Relaxed structures from a DFT study of Ti on Ga's site at the As core of the 90° Shockley partial in GaAs (F-43m)

They can include metastable forms and reference structures, such as a clean host or a free molecule. Learned potentials proposed many of the starting structures, and made any amorphous part.

The defect in the dipole's cell (As288Ga287Ti, net moment 1 μB), relaxed in r2SCAN:
576
Lattice="19.6274 -19.6999 0.0151 21.968 19.6999 -0.0305 0 0 16.0337" pbc="T T T"
As 10.973 -10.267 0.011
As 17.964 -10.253 0.005
As 24.876 -10.229 0.003
Ga 20.285 -9.432 0.005
As 20.328 -6.974 0.008
As 27.205 -6.983 0.01
Ga 29.508 -6.202 0.027
Ga 8.597 -6.121 0.009
Ga 15.702 -6.147 0
Ga 22.647 -6.145 0.006
As 29.57 -3.756 0.048
As 8.506 -3.66 0.012
As 15.832 -3.689 -0.001
As 22.774 -3.689 0.009
Ga 3.81 -2.865 0.004
Ga 18.195 -2.874 0.005
Ga 25.095 -2.85 -0.001
As 18.532 -0.429 0.006
As 25.422 -0.405 -0.009
Ga 1.107 0.421 0.005
Ga 20.859 0.422 -0.006
As 28.117 2.846 0.007
As 35.41 2.801 -0.017
As 21.139 2.871 0.003
As 14.35 2.999 -0.005
Ga 16.64 3.745 0.001
Ga 23.471 3.708 0.004
As 30.585 6.084 0.012
As 16.709 6.179 0.003
As 23.58 6.164 0
Ga 32.921 6.937 -0.015
Ga 19.003 6.99 -0.003
Ga 25.908 6.983 0.005
As 12.129 9.416 -0.016
As 19.023 9.436 -0.006
As 25.944 9.444 -0.006
Ga 14.43 10.202 0.015
Ga 21.32 10.265 -0.012
Ga 28.271 10.261 -0.001
As 14.406 12.637 0.044
As 21.281 12.72 -0.022
As 28.247 12.728 -0.016
Ga 23.582 13.546 -0.023
As 3.456 -0.412 0.063
Ga 7.897 0.417 0.063
Ga 30.517 3.586 0.052
Ga 31.864 -3.007 0.178
Ga 13.893 0.616 0.26
As 32.368 -0.61 0.663
Ga 11.63 0.613 1.322
As 34.685 -0.619 1.745
Ga 12.177 -6.06 1.941
As 12.24 -3.573 1.856
Ga 39.266 0.428 1.94
As 10.962 2.933 1.9
Ga 8.697 7.017 1.949
As 16.967 -16.82 1.99
Ga 19.27 -15.985 2.003
As 19.16 -13.533 2.005
As 26.038 -13.499 1.989
Ga 14.456 -12.753 2.006
Ga 21.465 -12.711 2.006
As 14.461 -10.268 2.003
As 21.435 -10.257 2.007
As 28.304 -10.253 1.992
Ga 30.615 -9.507 2.004
Ga 9.813 -9.398 2.019
Ga 16.796 -9.437 2.011
Ga 23.737 -9.427 2.01
As 30.61 -7.084 2.012
As 16.841 -6.968 2.019
As 23.769 -6.977 2.011
As 9.828 -6.902 2.009
Ga 19.179 -6.155 2.014
Ga 26.074 -6.164 2.01
As 5.024 -3.667 2.016
As 19.309 -3.695 2.023
As 26.163 -3.711 2.011
Ga 35.113 -3.023 1.986
Ga 21.649 -2.858 2.011
Ga 28.465 -2.914 2.03
Ga 14.682 -2.82 1.983
As 28.717 -0.459 1.986
As 21.94 -0.408 2.016
Ga 17.495 0.413 2.032
Ga 24.283 0.436 1.985
As 4.229 2.877 1.995
As 17.713 2.865 2.006
As 24.615 2.881 2.011
Ga 34.122 3.556 1.983
Ga 20.019 3.698 2.009
Ga 26.985 3.686 2.023
Ga 6.482 3.763 1.961
Ga 13.208 3.821 1.976
As 34.087 6.063 1.982
As 13.265 6.238 2.003
As 20.126 6.152 2.002
As 27.073 6.153 2.01
Ga 29.427 6.937 2.025
Ga 15.574 6.977 2.007
Ga 22.434 6.989 2.003
As 15.583 9.41 2.013
As 22.471 9.447 1.995
As 29.459 9.428 2.001
Ga 17.872 10.237 1.999
Ga 24.784 10.276 1.996
As 17.835 12.683 1.989
As 24.76 12.737 1.986
Ga 20.117 13.524 1.983
Ga 27.078 13.57 1.99
As 20.009 15.976 1.964
Ga 22.285 16.818 1.966
As 21.961 19.275 1.966
Ga 32.897 -6.306 2.09
Ga 7.345 -2.797 2.057
As 15.194 -0.404 2.066
Ga 4.637 0.431 2.058
As 31.673 2.749 2.097
As 32.869 -3.881 2.19
As 7.025 -0.342 2.2
Ga 30.986 0.356 2.413
As 11.76 -0.365 3.656
Ga 35.72 0.409 3.829
Ga 11.183 -2.76 3.915
As 38.1 -0.43 3.894
Ga 9.85 3.809 3.931
As 9.84 6.237 3.946
As 20.427 -16.821 4.008
Ga 22.717 -15.989 4.014
As 15.669 -13.545 4.004
As 22.609 -13.54 4.011
Ga 17.99 -12.719 4.008
Ga 24.9 -12.715 4.008
As 10.978 -10.265 4.017
As 17.968 -10.259 4.011
As 24.861 -10.271 4.011
Ga 27.157 -9.474 4.002
Ga 13.301 -9.393 3.999
Ga 20.286 -9.439 4.012
As 20.328 -6.982 4.015
As 27.157 -7.042 4.012
As 13.324 -6.902 3.981
Ga 29.467 -6.332 4.013
Ga 22.642 -6.151 4.014
Ga 15.682 -6.115 4.021
Ga 8.672 -6.008 4.02
As 29.456 -3.92 4.007
As 36.247 -3.774 4.002
As 22.76 -3.696 4.017
As 15.78 -3.647 4.034
As 8.697 -3.497 4.026
Ga 3.785 -2.876 4.008
Ga 18.164 -2.855 4.026
Ga 25.075 -2.87 4.013
As 3.441 -0.42 4.011
As 25.333 -0.417 4.012
Ga 1.116 0.426 3.985
Ga 20.85 0.423 4.046
Ga 27.638 0.4 3.963
As 28.134 2.831 4.038
As 14.284 2.875 3.964
As 21.143 2.873 4.016
As 35.408 2.851 3.965
As 7.566 2.999 3.988
Ga 16.584 3.679 4.005
Ga 23.474 3.712 4.013
Ga 37.741 3.696 3.96
As 16.683 6.129 4.007
As 23.588 6.172 4.007
Ga 32.932 6.94 3.994
Ga 12.134 7.017 4.006
Ga 18.982 6.958 4.006
Ga 25.917 7 4.007
As 12.128 9.441 4.011
As 19.013 9.41 3.999
As 25.964 9.468 3.999
Ga 14.442 10.184 4.024
Ga 21.309 10.251 3.999
Ga 28.297 10.303 3.996
As 14.431 12.609 4.049
As 21.274 12.706 3.987
As 28.304 12.788 3.988
Ga 16.694 13.478 4
Ga 23.573 13.535 3.987
As 23.458 15.99 3.974
Ga 18.858 16.817 3.96
As 18.503 -0.41 4.085
Ga 14.061 0.407 4.059
Ga 30.559 3.604 4.098
As 30.588 6.095 4.053
Ga 31.675 -3.06 4.187
Ga 8.056 0.612 4.276
As 31.147 -0.658 4.717
Ga 10.309 0.607 5.336
As 28.875 -0.614 5.81
As 34.827 -0.478 5.874
Ga 39.245 0.421 5.921
As 10.935 2.927 5.912
As 16.949 -16.825 6.003
Ga 19.259 -15.995 6.012
As 19.153 -13.539 6.017
As 26.036 -13.499 6.026
Ga 14.503 -12.705 6.01
Ga 21.46 -12.719 6.018
As 21.428 -10.264 6.019
As 28.306 -10.256 6.007
As 14.483 -10.235 6.001
Ga 30.61 -9.482 6.031
Ga 9.816 -9.396 6.02
Ga 16.814 -9.424 6.014
Ga 23.73 -9.438 6.014
As 30.606 -7.055 6.038
As 16.856 -6.964 6.012
As 23.758 -6.989 6.02
As 9.829 -6.902 6.022
Ga 19.191 -6.151 6.019
Ga 26.064 -6.195 6.019
Ga 12.176 -6.058 6.006
As 4.998 -3.694 6.007
As 19.321 -3.696 6.02
As 26.134 -3.749 6.024
As 12.231 -3.567 6.005
Ga 28.435 -3.019 5.995
Ga 21.659 -2.862 6.026
Ga 35.089 -2.944 5.981
Ga 7.308 -2.818 6.01
As 21.977 -0.414 6.038
Ga 4.466 0.427 6.046
Ga 24.297 0.442 6.031
As 4.222 2.885 6.008
As 17.693 2.862 6.02
As 24.611 2.887 6.021
Ga 13.227 3.72 5.976
Ga 20.011 3.688 6.018
Ga 26.969 3.703 6.011
Ga 34.232 3.683 6.011
Ga 6.488 3.764 6.018
As 20.12 6.146 6.014
As 34.151 6.149 5.995
As 13.252 6.165 5.997
As 27.07 6.166 6.014
Ga 15.557 6.944 6.01
Ga 8.701 7.008 5.968
Ga 22.431 6.98 6.011
Ga 29.413 6.98 6.024
As 15.583 9.378 6.017
As 22.466 9.438 6.005
As 29.452 9.457 6.007
Ga 17.872 10.216 6.002
Ga 24.78 10.264 6.002
As 17.847 12.661 5.991
As 24.749 12.723 5.993
Ga 20.121 13.528 5.988
Ga 27.065 13.55 5.987
As 20.015 15.986 5.969
Ga 22.292 16.828 5.977
As 21.974 19.287 5.959
Ga 32.908 -6.308 6.058
As 32.883 -3.879 6.105
Ga 14.646 -2.789 6.062
As 6.756 -0.403 6.095
Ga 17.335 0.418 6.09
As 31.907 2.818 6.102
As 14.935 -0.338 6.206
Ga 32.591 0.433 6.324
As 10.19 -0.391 7.656
Ga 10.822 -2.783 7.915
Ga 35.916 0.374 7.882
Ga 9.864 3.779 7.931
As 20.419 -16.822 8.022
Ga 22.71 -15.99 8.025
As 15.673 -13.535 8.019
As 22.615 -13.534 8.024
Ga 17.992 -12.71 8.024
Ga 24.897 -12.673 8.018
As 10.981 -10.252 8.028
As 17.968 -10.249 8.024
As 24.875 -10.23 8.02
Ga 13.314 -9.417 8.01
Ga 20.288 -9.43 8.025
Ga 27.179 -9.429 8.011
As 20.331 -6.972 8.028
As 27.204 -6.984 8.024
As 13.358 -6.942 7.99
Ga 29.511 -6.201 8.039
Ga 8.597 -6.119 8.027
Ga 15.708 -6.141 8.021
Ga 22.65 -6.145 8.029
As 36.247 -3.799 7.964
As 8.505 -3.658 8.03
As 15.838 -3.684 8.021
As 22.778 -3.686 8.033
As 29.565 -3.747 8.032
Ga 3.807 -2.864 8.024
Ga 18.203 -2.869 8.033
Ga 25.103 -2.86 8.033
As 18.548 -0.425 8.038
As 25.51 -0.415 7.968
As 38.222 -0.44 7.959
Ga 1.093 0.42 8.035
Ga 20.883 0.421 8.041
Ga 27.895 0.427 7.964
As 35.434 2.817 8
As 7.619 2.889 8
As 21.142 2.871 8.026
As 28.182 2.868 7.989
As 14.35 2.999 8.014
Ga 30.584 3.639 8.05
Ga 16.638 3.747 8.021
Ga 23.473 3.706 8.027
Ga 37.742 3.704 7.994
As 30.595 6.122 8.015
As 9.833 6.21 7.968
As 16.707 6.18 8.022
As 23.58 6.163 8.02
Ga 12.131 6.987 7.998
Ga 19.001 6.991 8.016
Ga 25.909 6.979 8.021
Ga 32.938 6.957 8.002
As 12.128 9.416 8.011
As 19.022 9.437 8.015
As 25.944 9.442 8.011
Ga 14.44 10.17 8.017
Ga 21.318 10.268 8.007
Ga 28.268 10.269 8.012
As 14.428 12.594 8.029
As 21.279 12.723 7.999
As 28.245 12.733 8
Ga 16.696 13.46 7.987
Ga 23.581 13.549 7.998
As 23.471 16.004 7.988
Ga 18.86 16.798 7.975
As 3.445 -0.412 8.086
Ga 7.896 0.416 8.078
Ga 31.883 -3.05 8.153
Ga 13.891 0.616 8.28
As 32.452 -0.654 8.53
Ga 11.629 0.614 9.336
As 34.675 -0.626 9.744
As 12.24 -3.57 9.873
As 10.961 2.933 9.917
As 16.964 -16.822 10.024
Ga 19.268 -15.986 10.029
As 19.16 -13.532 10.027
As 26.038 -13.497 10.008
Ga 14.463 -12.748 10.025
Ga 21.466 -12.708 10.026
As 14.466 -10.263 10.021
As 21.44 -10.253 10.026
As 28.301 -10.249 10.013
Ga 30.606 -9.492 10.027
Ga 9.817 -9.393 10.036
Ga 16.801 -9.433 10.03
Ga 23.743 -9.419 10.029
As 30.601 -7.064 10.04
As 16.849 -6.963 10.038
As 23.783 -6.967 10.031
As 9.829 -6.899 10.026
Ga 12.179 -6.056 9.96
Ga 19.189 -6.149 10.037
Ga 26.089 -6.149 10.028
As 5.022 -3.668 10.035
As 19.328 -3.688 10.047
As 26.2 -3.694 10.037
Ga 35.125 -3.037 9.976
Ga 21.675 -2.851 10.044
Ga 28.514 -2.9 10.044
Ga 14.682 -2.817 10.002
As 22.029 -0.406 10.039
As 28.809 -0.445 10.038
Ga 24.416 0.422 10.03
Ga 39.238 0.423 10
As 4.229 2.878 10.013
As 17.713 2.87 10.026
As 24.641 2.877 10.021
Ga 34.139 3.562 10.003
Ga 20.019 3.702 10.029
Ga 27.009 3.667 10.027
Ga 6.482 3.764 9.978
Ga 13.206 3.822 9.993
As 27.085 6.141 10.017
As 34.097 6.068 9.998
As 13.265 6.238 10.021
As 20.125 6.156 10.021
Ga 8.696 7.02 9.968
Ga 15.574 6.979 10.027
Ga 22.434 6.99 10.021
Ga 29.427 6.961 10.027
As 15.58 9.411 10.034
As 22.47 9.448 10.013
As 29.458 9.445 10.013
Ga 17.868 10.241 10.018
Ga 24.784 10.275 10.013
As 17.829 12.688 10.012
As 24.759 12.736 10.004
Ga 20.113 13.528 10.003
Ga 27.077 13.57 10.009
As 20 15.98 9.991
Ga 22.278 16.82 9.99
As 21.942 19.276 10.002
Ga 32.917 -6.383 10.065
As 32.923 -3.985 10.108
Ga 7.343 -2.798 10.074
As 15.194 -0.402 10.085
Ga 4.634 0.432 10.076
Ga 17.494 0.417 10.053
As 31.689 2.805 10.089
As 7.023 -0.342 10.216
Ga 31.083 0.415 10.185
As 11.754 -0.364 11.672
Ga 11.18 -2.76 11.932
As 38.029 -0.435 11.948
Ga 9.852 3.811 11.947
As 20.431 -16.819 12.029
Ga 22.721 -15.982 12.033
As 15.658 -13.559 12.025
As 22.616 -13.531 12.03
Ga 17.982 -12.724 12.029
Ga 24.907 -12.7 12.027
As 10.981 -10.265 12.034
As 17.969 -10.262 12.029
As 24.876 -10.251 12.03
Ga 13.302 -9.393 12.017
Ga 20.29 -9.435 12.031
Ga 27.172 -9.439 12.022
As 20.343 -6.977 12.034
As 27.189 -6.997 12.033
As 13.326 -6.901 11.998
Ga 29.49 -6.23 12.044
Ga 15.683 -6.114 12.038
Ga 22.661 -6.137 12.037
Ga 8.672 -6.01 12.037
As 36.223 -3.761 12.029
As 22.806 -3.682 12.042
As 15.783 -3.646 12.05
As 8.696 -3.499 12.042
Ga 3.782 -2.877 12.028
Ga 18.168 -2.852 12.041
As 3.44 -0.421 12.031
Ga 35.587 0.34 11.973
Ga 1.114 0.426 12.009
Ga 20.876 0.421 12.047
As 35.38 2.81 11.997
As 14.283 2.876 11.98
As 21.153 2.873 12.026
As 7.568 2.999 12.005
Ga 16.582 3.686 12.024
Ga 23.488 3.706 12.026
Ga 37.716 3.676 11.989
As 16.681 6.137 12.029
As 30.585 6.131 12.049
As 9.841 6.239 11.963
As 23.593 6.168 12.019
Ga 32.935 6.939 12.01
Ga 12.133 7.023 12.022
Ga 18.98 6.964 12.023
Ga 25.924 6.991 12.017
As 12.126 9.447 12.027
As 19.01 9.415 12.018
As 25.967 9.462 12.011
Ga 14.441 10.19 12.048
Ga 21.307 10.253 12.016
Ga 28.298 10.3 12.016
As 21.27 12.708 12.007
As 28.305 12.786 12.007
Ga 16.68 13.49 12.02
Ga 23.57 13.535 12.005
As 23.454 15.99 11.994
Ga 18.838 16.823 11.988
As 29.535 -3.791 12.055
Ga 31.838 -3.1 12.082
Ga 25.134 -2.844 12.057
As 31.989 -0.687 12.115
As 18.52 -0.408 12.093
As 25.506 -0.403 12.069
Ga 14.056 0.409 12.074
As 28.147 2.853 12.061
Ga 30.524 3.66 12.082
As 14.421 12.613 12.074
Ga 27.893 0.39 12.161
Ga 8.056 0.613 12.288
Ga 10.313 0.609 13.358
Ga 39.228 0.412 13.941
As 10.937 2.93 13.928
As 16.944 -16.829 14.023
Ga 19.255 -15.993 14.029
As 19.155 -13.536 14.034
As 26.039 -13.495 14.042
Ga 14.473 -12.736 14.027
Ga 21.463 -12.71 14.035
As 14.47 -10.257 14.017
As 21.441 -10.252 14.036
As 28.307 -10.249 14.023
Ga 30.606 -9.469 14.043
Ga 9.815 -9.4 14.038
Ga 16.804 -9.437 14.029
Ga 23.745 -9.413 14.031
As 16.853 -6.973 14.027
As 23.793 -6.958 14.04
As 9.828 -6.906 14.038
Ga 19.189 -6.155 14.033
Ga 12.175 -6.06 14.022
Ga 26.105 -6.132 14.041
As 5 -3.697 14.023
As 19.323 -3.699 14.031
As 12.229 -3.569 14.02
Ga 21.664 -2.862 14.034
Ga 35.073 -2.922 14.024
Ga 7.31 -2.821 14.026
As 34.549 -0.502 14.012
As 21.989 -0.415 14.039
Ga 24.318 0.433 14.029
As 4.228 2.887 14.023
As 17.695 2.862 14.032
As 24.615 2.884 14.036
Ga 34.172 3.607 14.026
Ga 13.229 3.722 13.991
Ga 20.014 3.688 14.027
Ga 26.971 3.709 14.044
Ga 6.492 3.767 14.034
As 20.122 6.147 14.026
As 34.114 6.097 14.015
As 13.253 6.167 14.01
As 27.069 6.169 14.032
Ga 8.703 7.014 13.983
Ga 15.555 6.957 14.033
Ga 22.434 6.978 14.023
Ga 29.415 6.969 14.049
As 15.575 9.395 14.048
As 22.468 9.437 14.018
As 29.454 9.449 14.028
Ga 17.867 10.224 14.021
Ga 24.783 10.26 14.016
As 17.835 12.669 14.011
As 24.751 12.72 14.007
Ga 20.112 13.53 14.008
Ga 27.067 13.546 14.005
As 20.002 15.986 13.991
Ga 22.282 16.828 13.996
As 21.965 19.286 13.978
As 30.602 -7.041 14.054
Ga 32.898 -6.286 14.089
As 32.867 -3.864 14.141
As 26.246 -3.676 14.055
Ga 14.643 -2.79 14.075
Ga 28.563 -2.822 14.07
As 6.764 -0.405 14.111
As 29.189 -0.43 14.123
Ga 4.474 0.43 14.058
Ga 17.332 0.419 14.092
As 31.776 2.775 14.065
As 14.933 -0.339 14.216
Ti 31.942 0.26 14.267
As 10.191 -0.392 15.676
Ga 10.823 -2.786 15.931
Ga 27.788 0.392 15.946
Ga 35.855 0.351 15.882
Ga 9.866 3.78 15.948
As 20.424 -16.822 16.033
Ga 22.713 -15.988 16.039
As 15.662 -13.542 16.034
As 22.617 -13.532 16.038
Ga 17.985 -12.714 16.038
Ga 24.898 -12.671 16.034
Ga 13.306 -9.428 16.025
Ga 27.179 -9.427 16.027
As 13.353 -6.95 16.004
As 36.228 -3.796 16.001
As 38.184 -0.441 15.966
As 7.621 2.89 16.016
Ga 37.72 3.697 16.003
As 9.835 6.211 15.982
Ga 12.134 6.987 16.011
Ga 16.686 13.466 16.01
As 23.474 16.002 15.999
Ga 18.844 16.8 15.997
